First-principles data

## Li2BeSiO4 (Pc), temperature: 300
r2SCAN results
largest eigenvalue of κ_lat (r2SCAN, phonon BTE, T = 300 K): 28.80 W/m·K
isotropic average of the lattice thermal conductivity tensor at 300 K without isotopic disorder (phonon Boltzmann equation, r2SCAN meta-GGA): 27.57 W/m·K
four-phonon contribution to the total scattering rate of heat-carrying phonons at 300 K (BTE, r2SCAN): 3.5 %
phonon MFP at 50% of cumulative κ_L at 300 K from the Boltzmann transport equation with r2SCAN: 82.4 nm
lattice thermal conductivity κ_a at 300 K from r2SCAN BTE calculations: 27.55 W/m·K
κ_lat,b (300 K, BTE, r2SCAN): 25.16 W/m·K

## titanium tungsten oxide Ti5WO13 (P-1)
HSE06 results
calculated minimum direct energy gap: 3.69 eV
calculated band gap with SOC: 3.63 eV
density: 5.18 g/cm^3
ΔE vs. competing phases: 44 meV per atom

## cesium aluminum tantalum oxide CsAl2TaO6 (I41/a)
HSE06 results
static ε_r: 7.3

## HfTiN2 (I41/amd)
PBEsol results
compression modulus: 284 GPa